Computed values

Crystal; Symmetry; Case; Method; Remark; E_surf [J/m2]
Sc4CoNi3; P4/mmm; (110) surface, 8.8 Å film; r2SCAN meta-GGA; doubtful; 1.6